Simulation summary

- CaAuP (11-20) surface [P6₃/mmc], 8.5 Å film: PBEsol electron affinity 3.36 eV
- Hf3Ir3GaGe2 [P-62m], (10-10) surface, 22.5 Å film: HSE06 calculated band gap 0.00 eV
- W₃Se₂Te₄ [P3m1], point defect In_W (site 2 of 3), 1 in 12: r2SCAN+rVV10 lattice constant a 3.512 Å, lattice constant c 21.28 Å, mean distance from the doped site to its 6 nearest neighbours 2.700 Å, change in volume per atom 2.529 %
- Hg2Zn2STe3 [Cm], (010) surface, 8.7 Å film: HSE12 calculated smallest direct gap 2.189 eV
- HgTeSe₂ [C2/m], neutral point defect V_Te, 36-atom cell, from the pure elements: MS0 (remark: doubtful: it includes the strain energy of another functional's geometry) formation energy 0.92 eV
- Ca2Cu4GaSi3 [P-4m2], neutral Si vacancy (4-fold site), 30-atom cell, from the pure elements: PET-OMAD-S (machine-learned potential) formation energy 1.71 eV
- RuRh₈ [I4/mmm]: PBEsol formation energy 0.00 eV/atom
- RbBC4N4 [I41/a], Ge substituting for B, 1 in 4: r2SCAN (remark: doubtful: the cell's symmetry or starting geometry may have kept it from a lower structure) substitution energy 4.54 eV
- RbBaBr₃ [Pmmn]: PBEsol mean electron effective mass 0.37 m_e
- Cu₁₀In₅B₅As₂S₁₈ [P1], middle pair: HSE06 calculated widest gap near the Fermi level 1.444 eV, calculated gap between filled and empty levels 0.523 eV
- Ba₂Pd₄Sn₃Bi [P-4m2], point defect Cd_Sn (4-fold site), 1 in 9: HSE06 substitution energy 0.31 eV
- RbVBr₃, slab cut parallel to the (10-10) plane, about 13 Å thick: PBEsol+DMFT calculated band gap 2.44 eV